an adsorbed O atom on Si-terminated tetragonal WSi2(112) in the presence of preadsorbed F (9.6 atoms nm⁻²) (1.24 nm² cell) was studied in rev-vdW-DF2 (remark: the surface itself rearranges; may include a further rebuilding of the surface), where its smallest bond length between O of the adsorbate and Si of the surface equals 1.68 angstrom. The adsorbed product of the step O-H* + O-Hf(NEtMe)3* → (O)2Hf(NEtMe)2* + HNEtMe (earlier: Hf(NEtMe)4 binds at O-H and loses NEtMe as HNEtMe) on amorphous HfO2 with 6.7 OH groups/nm² (coverage 0.84 per nm²) was studied in r2SCAN on r2SCAN+rVV10 geometries (remark: one small patch, and a learned potential made the glass; the product may have lower forms), where its ΔE_vac relative to the adsorbate-free surface equals 0.17 eV. the reaction Ni(CH2CHCH2)Cp(g) + 13 AlH(CH3)2(g) → NiAl3(s) + Al(CH2CHCH2)(CH3)2(g) + AlCp(g) + 8 Al(CH3)3(g) + 13/2 H2(g) was studied in optB88-vdW//rev-vdW-DF2 (remark: this method missed its lab check, putting depositions too far uphill), where its electronic energy of reaction equals -6.90 eV, its thermodynamic driving force as ΔG of reaction at 200 °C, each gas at 1 bar equals -6.81 eV, its thermodynamic driving force as ΔG of reaction at 300 °C, each gas at 1 bar equals -6.85 eV and its thermodynamic driving force as ΔG of reaction at 400 °C, each gas at 1 bar equals -6.88 eV. Within HSE06 on r2SCAN geometries, a Ga atom (bonded to 5 O; 3.77 Å from the defect) at an O vacancy holding two H (charge +2; as one H on metal and a hydroxyl; the missing O was bonded to 1 In and 2 Ga; nearest metals Ga at 1.8 Å, Ga at 1.9 Å, In at 2.3 Å, Ga at 3.1 Å and Ga at 3.3 Å) in amorphous ternary oxide containing indium and gallium in a mole ratio of 1 to 5 (remark: such values missed their lab check; a learned potential made the glass) is found to have a ⁷¹Ga quadrupolar coupling constant C_Q of -12.6 MHz. Within LAK on r2SCAN geometries, an O atom (bonded to 4 Zn; to 5 Zn without the defect; 3.06 Å from the defect) at interstitial H (charge -1; as a hydroxyl; nearest metals Zn at 2.5 Å, Zn at 2.6 Å, Zn at 2.7 Å, Zn at 2.8 Å and Zn at 2.9 Å) in amorphous ternary oxide containing gallium and zinc in a mole ratio of 1 to 5 (remark: such values missed their lab check; a learned potential made the glass; metals trap two of the electrons, and in HSE06 such forms are almost never as stable as charge +1; includes a lasting rearrangement of the glass) is found to have a ¹⁷O C_Q of -2.08 MHz. Within rev-vdW-DF2//r2SCAN+rVV10, the reaction F* + H* → HF(g) (recombinative desorption) at the two atoms of one dimer (Ge-F and Ge-H) on otherwise Cl-terminated Ge(001)-(2×1) (2.56 nm² cell) (remark: r2SCAN+rVV10 missed its lab check on barriers) is found to have a ΔE‡ of 1.47 eV and an activation energy of the reverse reaction starting from the adsorbed products of 0.85 eV. Mo dopant on the Si sublattice at the C core of the 90° Shockley partial on the basal plane in silicon carbide [P6_3mc, no. 186] (4H polytype, Burgers vector 1/3⟨1-100⟩, line along ⟨11-20⟩, glide plane (0001), core structure: glide set, with the single-period reconstruction, one defect per 12.3 Å of line) was studied in r²SCAN (remark: this method missed its lab check in Si; the clean core has a lower form, which was corrected for), where its dislocation binding energy for a Fermi level 0.51 eV above the valence band maximum, positive if attractive equals 1.75 eV and its dislocation binding energy for a Fermi level 2.07 eV above the valence band maximum, positive if attractive equals 2.29 eV. The reaction H(g) + NH2* → NH* + H2(g) (abstraction by a radical) at a surface C atom on otherwise H-saturated diamond(001)-2×1 slab (a neighbouring C bears H, 1.01 nm² cell) was studied in HSE06-D3(BJ)//r2SCAN+rVV10 (remark: not checked against measurements), where its precursor-state adsorption energy before reaction (negative = bound) equals -0.01 eV, its energy change on going from the separated reactants to the separated products equals -0.15 eV, its energy of the adsorbed products relative to the separated reactants, before desorption equals -0.23 eV and its energy of desorption of the gaseous product equals 0.07 eV. Within optB86b-vdW on r2SCAN geometries, Ag on V's site in V2N [P-31m] (remark: not checked against measurements) is found to have an Ag impurity formation energy, referenced to bulk Ag and bulk V of 4.24 eV. The gallium-vacancy pair (GaZn–VO) in zincite (zinc oxide) (net spin 1 μB at charge +2 and 0 μB at charge +1) was studied in DD-r2SCAN (remark: one charge is never the lowest (negative U); the pair isn't bound at some charges; such barriers missed their lab check, and real ones can be far lower), where its electron capture barrier Eb (classical, CCD, initial charge state q = +2) equals 0.25 eV, its Marcus barrier for conduction-band electron capture by the +2 charge state equals 0.13 eV and its activation barrier for capture of a hole at charge +1, Marcus model equals 0.01 eV. Within PBEsol ΔSCF on r2SCAN+rVV10 geometries, an Al atom (in C2H6Al; bonded to 2 C, and to 2 Si of the surface) of reacted AlMe3 (split into C2H6Al (on Si) and CH3 (on Si)) on bare silicon (111) in the adatom and rest-atom (2×2) reconstruction (coverage 0.65 per nm²) (remark: not checked against measurements; the real surface's full reconstruction is left out; other products may be lower) is found to have an Al 2p3/2 chemical shift referenced to Al bonded to 3 C in trimethylaluminum (TMA) vapor of -2.41 eV. An O atom (bonded to 3 In and 1 Zn at 2.01 to 2.26 Å) in amorphous In-Zn oxide (In:Zn = 2:1) (defect-free, quenched sample 4) was studied in r2SCAN with semicore states (remark: such values missed their lab check; a learned potential made the glass), where its ¹⁷O C_Q equals 1.19 MHz. oxygen vacancy (V_O) close to the interface between amorphous La2O3 and amorphous HfO2 (1.3 Å into the amorphous HfO2 from interface 1, at a site bonded to 3 Hf + 1 La, Fermi level at the VBM of amorphous La2O3, against O2 molecules) was studied in r²SCAN (remark: one site in one model; not checked against measurements), where its formation energy (q = 0) equals 6.72 eV and its formation energy (q = -1) equals 10.19 eV. Within r²SCAN, an O atom (bonded to 2 Ga and 2 Zn; 3.00 Å from the defect) at an O vacancy holding one H (charge +1; as H on metal; the missing O was bonded to 2 Ga and 1 Zn; nearest metals Ga at 1.8 Å, Zn at 2.0 Å, Ga at 2.8 Å, Zn at 3.3 Å and Ga at 3.5 Å) in amorphous 1:3:2 indium-gallium-zinc oxide (remark: such values missed their lab check; a learned potential made the glass; includes a lasting rearrangement of the glass) is found to have a ¹⁷O C_Q of 2.76 MHz and an asymmetry ηQ of the quadrupole coupling tensor of 0.05. A technetium atom occupying a germanium lattice site (TcGe) in rutile germanium dioxide [P4_2/mnm, no. 136] (net spin 1 μB at charge +2 and 2 μB at charge +1) was studied in HSE (remark: such values missed their lab check), where its emission bandwidth at 0 K for electron capture by a center of charge +2 equals 0.57 eV. Within HSE, Nb on Sb's site in stibnite Sb2S3 [Pnma] (on the 4c site with 5 S neighbours at a mean 2.70 Å) (remark: less sure for a partly filled d or f shell) is found to have a charge-state transition level (+2/+1) referenced to the VBM of 0.99 eV, a charge-state transition level (+2/+1) under the CBM of 0.85 eV, a charge-state transition level (+1/0) referenced to the VBM of 1.27 eV, a charge-state transition level (+1/0) under the CBM of 0.57 eV, a charge-state transition level (0/-2) referenced to the VBM of 1.49 eV and a charge-state transition level (0/-2) under the CBM of 0.34 eV. The reaction HBr(g) → HBr(surface, split or whole) on Cu2O(111) (initially clean) + 7.3 HBr(ads) per nm² (1.24 nm² cell) was studied in rev-vdW-DF2//r2SCAN+rVV10 (remark: not checked against measurements; a rebuilt layer, which a real surface needn't reach), where its integral reaction energy at this coverage, averaged from zero coverage equals -1.55 eV and its mean ΔE_rxn from 4.8 nm⁻² up to this coverage equals -1.01 eV. the gas-phase dissociative electron attachment e⁻ + Ge(hmds)(OH) → Ge(OH) + hmds⁻ (hmds: bis(trimethylsilyl)amido) was studied in PBE0-D3(BJ)//ωB97X-D3(BJ) (remark: not checked against measurements), where its reaction threshold energy from thermochemistry at 0 K equals 1.37 eV. Within LAK on r2SCAN geometries, an In atom (bonded to 6 O at 2.09 to 2.37 Å) in amorphous ternary oxide containing indium and zinc in a mole ratio of 1 to 3 (defect-free, quenched sample 6) (remark: such values missed their lab check, which had only other elements; a learned potential made the glass; the sign means little, as η is near 1) is found to have a ¹¹⁵In quadrupolar coupling constant C_Q of 225 MHz. Within transition-state theory with Eckart tunneling on ωB97M-V//ωB97X-D3(BJ), the gas-phase formation of Sn(CH3O)2Cl2 and HCl from Sn(CH3O)Cl3 and CH3OH by protonolysis (remark: this method missed its lab check on rates) is found to have a log10 of the per-collision reaction probability at 100 °C in the high-pressure limit of -11.5, a log10 of the per-collision reaction probability at 200 °C in the high-pressure limit of -10.3, a log10 of the per-collision reaction probability at 300 °C in the high-pressure limit of -9.5 and a log10 of the per-collision reaction probability at 400 °C in the high-pressure limit of -8.9. Within transition-state theory on r2SCAN+rVV10, the reaction AlMe3 → AlMe2* + Me* (dissociative adsorption) on unpassivated InP(110) surface (1.47 nm² cell) (remark: this method missed its lab check on barriers) is found to have a log₁₀ of the first-order rate constant for reaction from the adsorbed state, in s⁻¹, at 100 °C of 6.9, a log₁₀ of the first-order rate constant for reaction from the adsorbed state, in s⁻¹, at 200 °C of 8.3, a log₁₀ of the first-order rate constant for reaction from the adsorbed state, in s⁻¹, at 300 °C of 9.1 and a log₁₀ of the first-order rate constant for reaction from the adsorbed state, in s⁻¹, at 400 °C of 9.7. a regular As-As bond with added Cl near the interface of Al2O3 on As-terminated In0.5Ga0.5As(001) (1.2 Å into the In0.5Ga0.5As from interface 1, the upper As-terminated (001) face of In0.5Ga0.5As against Al2O3) was studied in HSE (remark: one site in one model; one charge is only metastable; the passivant doesn't stay bonded at the defect; includes a wider rearrangement of the stack; this method missed its lab check), where its defect transition level (+2/0) above EV of In0.5Ga0.5As equals -0.43 eV and its defect transition level (+1/0) above EV of In0.5Ga0.5As equals -0.61 eV. planar-constrained hexagonal h-GaN with 2.08% of the cations replaced by Li and 4.17% by Si (stress-free, one quasi-random Ga45Si2LiN48 cell) was studied in GGA-PBEsol (remark: not checked against measurements), where its ΔE vs. wurtzite (B4) equals 446.2 meV per formula unit. A Ga atom (bonded to 4 O at 1.79 to 1.87 Å) in amorphous Ga-Zn oxide (Ga:Zn = 1:1) (defect-free, quenched sample 5) was studied in LAK on r2SCAN geometries (remark: such values missed their lab check; a learned potential made the glass), where its ⁷¹Ga quadrupolar coupling constant C_Q equals -19.7 MHz. Within HSE06 ΔSCF on r2SCAN geometries, the magnesium-tellurium pair (MgGa–TeP) in zinc-blende gallium phosphide (charge 0, atom: Mg with 3 P at 2.43 Å and 1 Te at 2.72 Å, part of the defect) (remark: such values missed their lab check, which had only other elements; one k-point can split like atoms by about 0.3 eV; the frozen core may make Mg's shifts 10 to 20% too large) is found to have a ΔEB(Mg 2p) relative to Mg_Ga (q = -1) of 0.54 eV. Within r²SCAN, the hafnium-oxygen pair (Hf_{Al}–O_{i}) in α-alumina [R-3c, no. 167] (charge +1) (remark: such values missed their lab check, which had only other elements) is found to have an initial-state Al 2p BE shift vs. pristine bulk (one atom, 2.3 Å from defect center) of 0.03 eV, an initial-state Al 2p BE shift vs. pristine bulk (one atom, 2.5 Å from defect center) of 0.75 eV, an initial-state Al 2p BE shift vs. pristine bulk (one atom, 2.8 Å from defect center) of 0.66 eV and an initial-state Al 2p BE shift vs. pristine bulk (one atom, 3.7 Å from defect center) of 0.46 eV. Within LAK on r2SCAN geometries, an O atom (bonded to 1 In, 1 Ga and 1 Zn; to 2 In, 1 Ga and 1 Zn without the defect; 2.61 Å from the defect) at an O vacancy holding one H (charge -1; as H on metal; the missing O was bonded to 2 In and 2 Zn; nearest metals Zn at 1.7 Å, Zn at 1.9 Å, In at 2.4 Å, Zn at 2.5 Å and Ga at 3.2 Å) in amorphous In-Ga-Zn oxide (In:Ga:Zn = 3:1:1) (remark: such values missed their lab check; a learned potential made the glass; it may ionize in a larger cell; metals trap two of the electrons, and in HSE06 such forms are almost never as stable as charge +1; includes a lasting rearrangement of the glass) is found to have a ¹⁷O C_Q of 5.05 MHz. A Si atom (bonded to 1 O at 1.61 Å and 3 Si at 2.33 Å; bonded to the added O; 6.4 Å into the Si from the interface) at interstitial O (charge 0; 7.9 Å into the Si from the interface) in a stack of Si(110) with an overlayer of SiO2 was studied in HSE06 ΔSCF (remark: atoms' shifts narrowly missed their lab check; one small model of the interface; the frozen core made Si's shifts 12% too large in test molecules), where its Si 2p binding energy shift with respect to the same atom without the defect equals 0.57 eV. Within ωB97M-V/SMD//B3LYP-D4, H3PO4-assisted hydrolysis of the Si–O bond in the SiO2 cluster model Si(OSiH3)2Cl-OSiH3 in aqueous solution (3 further explicit waters, etchant at 1 mol/L, associative path) (remark: this method missed its lab check; the change with temperature is unreliable; a structure keeps a stray imaginary mode) is found to have a free energy of activation ΔG_act (80 °C, max. rise from reactants or any prior minimum) of 82.9 kJ/mol, a log10 k (Eyring, per bond, k in s⁻¹, 80 °C, 1 M etchant) of 0.6, a free energy of activation ΔG_act (160 °C, max. rise from reactants or any prior minimum) of 100.6 kJ/mol and a log10 k (Eyring, per bond, k in s⁻¹, 160 °C, 1 M etchant) of 0.8. Within PBEsol on HSE06 geometries, the sodium-vacancy pair (NaMg–VMg) in rock-salt magnesium oxide (charge +1, spin 2, about C2v symmetry, nucleus: O with 6 Mg at 2.07 to 2.14 Å, 5.01 Å from the atom with the most spin, mean of 4 alike) is found to have a ¹⁷O isotropic hyperfine coupling constant of -0.27 MHz, an anisotropic part b of the ¹⁷O hyperfine interaction (A∥ = a_iso + 2b) of -1.42 MHz, a ¹⁷O NQCC of -0.57 MHz and a ∫(ρ↑ − ρ↓) dV over the atom's Voronoi cell of 0.040 electrons. The reaction Mg-O-H* + SiH3(NiPr2) → Mg-O-SiH3* + HNiPr2 (next cycle's ligand exchange; following O-H* + MgCp2 → O-Mg(C5H5)* + CpH and then O-Mg(C5H5)* + H2O → O-Mg(OH)* + CpH; the grafted Mg is bonded to two O and one OH of the surface) on α-cristobalite SiO2(101) at a hydroxyl coverage of 4.9 nm⁻² (one OH per silanol Si) (1.63 nm² cell) was studied in rev-vdW-DF2//r2SCAN+rVV10 (remark: not checked against measurements; the by-product is still bonded; the reference surface relaxed to a lower form; the starting fragment isn't quite the equation's; the surface rearranged as it relaxed), where its reaction energy ΔEr before product desorption, referenced to the separated reactants equals -0.66 eV and its volatile by-product desorption energy equals 0.08 eV. Within HSE, an yttrium atom occupying an indium lattice site (YIn) in c-indium oxide (on the In site with 6 O neighbours at a mean 2.19 Å, net spin 1 μB at charge +1 and 0 μB at charge 0) (remark: the host itself traps this carrier about as well) is found to have a charge-state transition level (+1/0) referenced to the VBM of 0.17 eV and a charge-state transition level (+1/0) under the CBM of 2.44 eV.